First-principles data

With r²SCAN+rVV10, we obtain for Ag7MnGaSn3Te4Se8 [P1] a volume per atom of 27.9 Å³ per atom.